First-principles data

Crystal & Symmetry & System & Functional & Remark & Result & observed \\
\hline
chalcopyrite AgInS$_2$ & - & - & SOGGA & - & highest zone-center phonon frequency of the computed cell 315.0 cm⁻¹ & - \\
ordered MgSe$_{0.25}$Te$_{0.75}$ & Pmn2$_1$, #31 & - & PET-OMat-S (machine-learned potential) & - & highest zone-center phonon frequency of the computed cell 277.3 cm⁻¹ & - \\
Ta$_2$O$_5$ & Pmmn, #59 & +1.5% biaxial strain in the (001) plane & r2SCAN meta-GGA & - & highest zone-center phonon frequency of the computed cell 950.0 cm⁻¹; elastic strain energy 9.838 meV/atom; average of the two in-plane principal stresses (tension taken as positive) 7.621 GPa & - \\
AgAuGa$_4$ & P4/mmm, #123 & - & PET-OMAD-S (machine-learned potential) & - & highest zone-center phonon frequency of the computed cell 188.2 cm⁻¹ & - \\
VBr$_2$ & P$\bar{3}$m1, #164 & - & r2SCAN+D3(BJ) & - & highest zone-center phonon frequency of the computed cell 256.1 cm⁻¹; highest spin moment of any atom 2.719 Bohr magnetons & - \\
MnO & Cmc2$_1$, #36 & -3% biaxial strain in the (001) plane & DFT (PBEsol) & doubtful: it relaxed to a cell whose proportions differ from the given one's by over 8% & highest zone-center phonon frequency of the computed cell 527.9 cm⁻¹; highest spin moment of any atom 3.632 Bohr magnetons; elastic strain energy 6.110 meV/atom; average of the two in-plane principal stresses (tension taken as positive) -2.681 GPa & unstrained MnO (Fm-3m): ordered moment = 5 μB (for Mn, neutron diffraction) \\
Ta$_2$Au$_3$ & Fmmm, #69 & - & PET-OMAD-S (machine-learned potential) & - & highest zone-center phonon frequency of the computed cell 160.4 cm⁻¹ & - \\
ordered ZnAl$_{1.5}$Ga$_{0.5}$O$_4$ & R$\bar{3}$m, #166 & - & r2SCAN+D4 & - & highest zone-center phonon frequency of the computed cell 767.6 cm⁻¹; energy of mixing ΔE$_{mix}$ (reference states: ZnGa$_2$O$_4$ and ZnAl$_2$O$_4$, both in space group Fd$\bar{3}$m) 5.656 meV/atom & - \\